Calculated properties

HSE06 ΔSCF on r²SCAN+rVV10 geometries run on bare Si(100), with buckled dimers (p(2×2)), N atom (bonded to 2 C and Zr; one of 2 alike) of intact adsorbed Zr(NMe2)4, coverage 0.85 per nm² (remark: not checked against measurements) finished: N 1s CLS (reference: N coordinated to 2 C and 1 Zr in a free Zr(NMe2)4 molecule) = 0.15 eV
ωB97M-V/SMD//B3LYP-D4 run on the aqueous cleavage of the Si-N bond of Si(NH2)-NH at a corner of the cage Si4(NH)6, whose other corners bear H (a cluster model of silicon nitride) by acid hydrolysis with H3O⁺, 3 further explicit waters, etchant at 1 mol/L, associative path (remark: this method missed its lab check; ωB97M-V's Si-N barriers are far below those from measured etch rates) finished: gas-phase electronic component of the free-energy barrier at 25 °C = 13.2 kJ/mol, continuum solvation contribution to ΔG‡ at 25 °C = -6.8 kJ/mol, zero-point vibrational energy (ZPVE) contribution to the Gibbs energy of activation at 25 °C = 2.7 kJ/mol, ΔH_therm contribution to ΔG‡(25 °C) = -2.6 kJ/mol, entropic barrier −TΔS‡ at 25 °C = 5.9 kJ/mol
r2SCAN run on B at the Σ9 (221)[1-10] symmetric tilt grain boundary in fcc Ir, interstitial, 2.25 solute atoms per nm² finished: smallest distance between an boron atom and any iridium atom = 2.10 Å, B solute Bader net charge = 0.33 e, Δδ_n (normal expansion, relative to clean GB) = 0.08 Å
RPBE run on supported Mn_3 cluster on bare c-TaN(100) with a distorted substrate, lowest-lying isomer found, unreacted with the support (remark: the same calculation in r2SCAN+rVV10 missed its lab check; a much lower form may have been missed; rests on an intact structure that is metastable against reacting with the surface; a soft, vacancy-free slab, unlike the real crystal) finished: −E_form per atom of the adsorbed cluster, relative to isolated adatoms (positive = stable) = 0.49 eV, reaction energy for cluster(N) → cluster(N−1) + isolated adatom, all adsorbed = 0.72 eV, E_bind per atom, free-atom reference (positive = stable) = 2.09 eV
dielectric-dependent range-separated hybrid r²SCAN run on V_Pt in free-standing monolayer 1T-PtS2 (remark: such values missed their lab check) finished: (0/1−) charge transition level above the VBM = 2.42 eV, (0/1−) charge transition level below the CBM = 0.74 eV, defect level ε(0/-1) with respect to the vacuum level = -4.84 eV
r²SCAN ΔSCF on r²SCAN+rVV10 geometries run on (101)-oriented α-cristobalite SiO2 with a single-silanol surface concentration of 4.9 × 10¹⁴ cm⁻², surface Si atom (bonded to 3 O, and to S of the adsorbate; 1.2 Å below the adsorbate-free surface's top heavy atom) beside adsorbed atomic S, surface coverage 0.61 nm⁻² (remark: its lab check passed, but had no case like this; at best metastable, as a reacted form is lower; a bond of the surface opens) finished: Si 2p3/2 core-electron binding energy (CEBE) from the adsorbate-free substrate's vacuum level on a scale anchored to one measured line = 108.18 eV, Si 2p3/2 binding energy shift relative to the substrate peak = -0.46 eV, initial-state term of ΔE_B(Si 2p3/2) relative to the substrate line = -0.13 eV, screening component of the substrate-referenced silicon 2p3/2 binding-energy shift = -0.33 eV
HSE06 run on 4H-SiC, interstitial oxygen, μ_tot(q = -1) = 1 μB, μ_tot(q = -2) = 0 μB, q = -1 in a metastable atomic configuration (remark: one charge is never the lowest (negative U); the carrier changes its orbital on the way; such barriers missed their lab check, and real ones can be far lower) finished: classical activation energy for electron capture at charge -1, from the CC diagram = 0.27 eV, Marcus barrier height for electron trapping at the defect with charge -1 = 0.74 eV, Marcus hole-capture barrier, q = -2 = 0.01 eV
ωB97X-D3(BJ) run on gas-phase reaction MoO2Br2 + SiH3OSiOSiH3 → MoO2(SiBr(OSiH3)2)Br, second reactant: a molecular model of a twofold Si, which is a silylene; surface modeled: silica (remark: a species has a lower, rearranged form) finished: Hirshfeld charge on Mo in the product = 0.73 e, q(Si) at the reaction center of the product molecule (Hirshfeld) = 0.36 e
LAK + Boltzmann transport with a constant mean free path run on Ni2B [I4/mcm], r2SCAN structure (remark: the same calculation in r2SCAN missed its lab check) finished: Hall carrier density at 295 K from the absolute value of the average Hall coefficient = 13.6 ×10²² cm⁻³, Hall mobility at 295 K divided by the mean free path in nm = 0.590 cm²/Vs
r²SCAN+rVV10//rev-vdW-DF2 run on H2O* + Cl* → HCl* + OH* on Si-terminated RhSi(011) (MnP-type, b < a < c) (remark: the same calculation in rev-vdW-DF2 missed its lab check; a lower minimum lies just before the saddle; the top lies below the separated reactants or products) finished: reaction barrier referenced to the separately adsorbed reactants = 0.45 eV
r2SCAN run on TiAlN2 [I41/amd], Si migration by the interstitial mechanism, an ordered alloy finished: net atomic charge of Si from Bader analysis, lowest-energy state = 1.57 e, m_Si, lowest-energy state = 0.0 Bohr magnetons, ground-state relaxation volume = 21.5 Å^3, minimum Si-N distance in the ground state = 1.74 Å, minimum Si-Al distance in the ground state = 2.06 Å
DD-PBE0 on HSE06 geometries run on alpha-quartz GeO2 [P3_121], substitutional nitrogen impurity at the oxygen site, charge +1, spin 1, about C1 symmetry, nucleus: N with 2 Ge at 1.93 to 1.95 Å, part of the defect and with the most spin (remark: a lower, rearranged state exists) finished: ¹⁴N isotropic hyperfine coupling constant = 34.1 MHz, ¹⁴N anisotropic hyperfine constant b (A∥ = a + 2b) = -22.4 MHz, ¹⁴N quadrupole coupling constant e²qQ/h = -3.73 MHz, ∫(ρ↑ − ρ↓) dV over the atom's Voronoi cell = 1.867 electrons
LDA run on cation-codoped polar orthorhombic HfO2 containing Sc (6.25% of cation sites) and Ta (6.25% of cation sites), stress-free boundary conditions, one quasirandom Hf28Sc2Ta2O64 simulation cell, whole-cell polarization switching that swaps polar and spacer layers (remark: the same calculation in r2SCAN+rVV10 missed its lab check; real films switch at far lower fields) finished: intrinsic E_c from the steepest slope of the path (forward) = 21.0 MV/cm, backward-switching intrinsic E_c, from the steepest gradient of the energy–polarization path = 20.4 MV/cm
r2SCAN run on amorphous In-Ga mixed oxide with a molar In-to-Ga ratio of 1:2, O atom (bonded to 2 In and 2 Ga; 3.49 Å from the defect) at interstitial H (charge -1; as a hydroxyl; nearest metals Ga at 2.5 Å, In at 2.6 Å, Ga at 2.7 Å, In at 2.7 Å and In at 3.5 Å) (remark: such values missed their lab check; a learned potential made the glass; metals trap two of the electrons, and in HSE06 such forms are almost never as stable as charge +1; includes a lasting rearrangement of the glass) finished: electric quadrupole coupling constant C_Q of the O-17 nucleus = -2.10 MHz, asymmetry parameter η of the electric field gradient tensor = 0.86
r²SCAN on r²SCAN+rVV10 geometries run on β-Si3N4(0001) with 6.0 NH2 and 6.0 NH per nm², surface N atom (bonded to H and Si, and to Hf of the adsorbate; accepting an H bond from N; 0.1 Å above the adsorbate-free surface's top heavy atom) beside the adsorbed product of the step N-Hf(NEtMe)3* + N2H4 → N-Hf(NEtMe)2(NHNH2)* + HNEtMe (earlier: Hf(NEtMe)4 binds at N-H and loses NEtMe as HNEtMe), coverage 0.67 per nm² (remark: the product may have lower forms) finished: ground-state partial charge on N from Bader analysis = -1.80 e, Bader charge on N in the core-hole state, including the charge of the hole = -1.47 e
r²SCAN+rVV10 run on amorphous Al2O3 with an areal fluorine density of 7.2 atoms/nm², etch step *AlF + HCl(g) → *AlF-Cl + H (on 1 O) (HCl splitting its H-Cl bond), at a site with one Al that starts bonded to F at 1.78, O at 1.80, O at 1.88, O at 1.88 and O at 1.88 Å, 1.11 nm² cell (remark: one patch of a glass that a learned potential made; one site of one small amorphous model; the surface is metastable, as it has a lower form) finished: highest occupied orbital energy of the initial slab on the absolute vacuum scale = -8.39 eV, lowest unoccupied level of the slab relative to the vacuum level before reaction = -3.91 eV, change Δp in the outward component of the cell's electric dipole moment from the starting surface to the activated complex = -0.02 e Å
LAK on r²SCAN geometries run on In2O3 (amorphous), O atom (bonded to 3 In; 3.39 Å from the defect) at interstitial H (charge -1; as a hydroxyl; nearest metals In at 2.2 Å, In at 2.4 Å, In at 2.5 Å, In at 3.0 Å and In at 3.4 Å) (remark: such values missed their lab check; a learned potential made the glass; it may ionize in a larger cell; metals trap two of the electrons, and in HSE06 such forms are almost never as stable as charge +1) finished: electric quadrupole coupling constant C_Q of the O-17 nucleus = 3.54 MHz
r2SCAN run on Si dangling bond (backed by three O) near the interface of SiO2 on Si(001) under 1.5% biaxial tension, a-SiO2, 3.6 Å from interface 2, E_F at Si VBM, chemical potential from the H2 molecule (remark: one site in one model; a lower electronic state wasn't relaxed; not checked against measurements) finished: formation energy in charge state -1, referenced to the H-passivated site = 3.15 eV
r²SCAN with semicore states run on amorphous In-Ga-Zn oxide (In:Ga:Zn = 2:2:1), In atom (bonded to 5 O at 2.06 to 2.21 Å), defect-free, quenched sample 6 (remark: such values missed their lab check, which had only other elements; a learned potential made the glass; the sign means little, as η is near 1) finished: ¹¹⁵In NQCC (C_Q) = 229 MHz
r²SCAN+rVV10 run on single Ru adatom on graphene under 3% of biaxial tension (remark: this method missed its lab check on metal adatoms) finished: E_ads (vs. isolated atom, negative = bound) = -1.788 eV
PBEsol on HSE06 geometries run on sinoite (Si2N2O), oxygen divacancy, charge -1, spin 1/2, about Cs symmetry, nucleus: N with 3 Si at 1.72 to 1.83 Å, 1.83 Å from the atom with the most spin, mean of 2 alike finished: ¹⁴N isotropic hyperfine coupling constant = 16.4 MHz, ¹⁴N anisotropic hyperfine constant b (A∥ = a + 2b) = 0.79 MHz, ¹⁴N quadrupole coupling constant e²qQ/h = -2.21 MHz, ∫(ρ↑ − ρ↓) dV over the atom's Voronoi cell = 0.025 electrons
rev-vdW-DF2 run on CCCC/PtSi(011), Si-terminated, axes b < a < c (remark: this method missed its lab check) finished: energy of formation from CH4(g) and H2(g) = 7.85 eV
ωB97X-D3(BJ) run on gaseous MoCl4(NMe2)⁺, singlet, cation of: tetrachloro(dimethylamido)molybdenum finished: ZPE = 2.412 eV
ωB97M-V/SMD//B3LYP-D4 run on transition state 3 in the aqueous-phase Si–O scission of the SiO2 model cluster SiF3-OSiH3 by HCl, 3 further explicit waters, etchant at 1 mol/L, its parts already together, associative path; at this point: Si-Cl forms and 2 H transfers finished: bond order (Wiberg) of the Si–O linkage to the departing fragment = 0.55, IAO net charge q(Si) of the central atom = 1.89 e, IAO charge on the leaving O = -0.94 e, Wiberg bond order of the Si–Cl bond being formed = 0.42